Ga3AlSeTe5 (Cm) | PBEsol | volume per atom: 29.9 A^3/atom
cubic Ba2MgSeO6 (Fm-3m) | v2-sregTM (remark: doubtful) | hole eff. mass (directional harmonic avg.): 1.379 m₀
DyIrSi3 (I4mm), -1% uniaxial strain along [100] | MVS (remark: doubtful: the cells may be in different spin or electronic states, so their differences needn't come from the stated change) | net magnetization: 0.95 μB per atom
orthorhombic La4Cu3Ge (Pmm2), +1.6% biaxial strain in the (001) plane | HISS | volume per atom: 26.5 A^3/atom
tetragonal BaMgO2 (P4/nmm) | vdW-DF3-opt2 | lowest optical phonon frequency at Γ (imaginary shown as negative): 82.21 cm-1
hexagonal NaSnN (P63mc) | HSE06+D3(BJ) | calculated E_g: 1.86 eV
rhombohedral SrIrZn2 (R3m), -4.5% biaxial strain in the (0001) plane | HSE06 | volume per atom: 21.2 A^3/atom
L21 VMn2Si, at 7.5 GPa | PBEsol | electronic DOS in a window of about ±0.2 eV centered on the Fermi energy: 0.798 states/eV per atom | ⟨v_F⟩: 2.554 10⁵ m/s
rhombohedral ordered MgSe0.5Te0.5 (R-3m), at 2 GPa | r2SCAN (remark: without LO-TO splitting) | highest phonon wavenumber at q = 0 (without LO–TO splitting): 318 cm-1
rhombohedral MgBiO3 (R-3) | PBEsol | bulk modulus B: 124 GPa
monoclinic Ag2Pd2Ni (P2/m) | r2SCAN (remark: doubtful) | volume per atom: 15.1 A^3/atom
orthorhombic MgSn2As2 (Cmc21) | PBEsol | heat of formation: -0.14 eV per atom
orthorhombic MgLaZn2In (F222) | rMS-RPBEl | volume per atom: 22.7 A^3/atom
orthorhombic Rh5Ge3 (Cmmm), on the lattice of Rh5Sn3 | HISS | electronic DOS in a window of about ±0.2 eV centered on the Fermi energy: 0.317 states/eV per atom
monoclinic In2BiSbTe4 (P2/m) | PBEsol (remark: without LO-TO splitting) | highest phonon wavenumber at q = 0 (without LO–TO splitting): 117 cm-1
Fe (Fm-3m) | r2SCAN (remark: doubtful) | bulk modulus B: 315 GPa; vs experiment: Fe (α, Im-3m): bulk modulus 170 GPa
cubic Sr2AlAsO6 (Fm-3m) | PET-MAD-S 1.6 (machine-learned potential) | bulk modulus B: 185 GPa
Si2STe3 (Cm) | r2SCAN+D3(BJ) | lowest optical phonon frequency at Γ (imaginary shown as negative): 45.80 cm-1
ottemannite (Sn2S3) (Pnma), +1.5% uniaxial strain along [010], other dimensions held | HSE06 | lowest optical phonon frequency at Γ (imaginary shown as negative): 21.57 cm-1
HgTl2SnBr4 (C2/m) | PET-MAD-S 1.6 (machine-learned potential) | shear modulus (VRH average): 7.71 GPa | VRH-averaged elastic modulus E: 19.93 GPa | Hill-averaged Poisson ratio: 0.293 | speed of sound (longitudinal, polycrystalline): 2.024 km s⁻¹ | speed of sound (shear waves, polycrystal): 1.095 km s⁻¹ | θ_D^el: 112.5 K
tetragonal VNi2Si2 (I4/mmm), on the lattice of TaNi2Si2 | HSE06 | calculated E_g: 0.00 eV
rhombohedral In3AlP3Sb (R3m), +3.38% shear strain between [0001] and [11-20] | HISS | calculated E_g: 0.56 eV
orthorhombic Rb2NaAgTiSe4 (C222) | r2SCAN | heat of formation: -1.25 eV per atom
Rb2NaZrOF5 (I4mm) | HSE06 | heat of formation: -3.25 eV per atom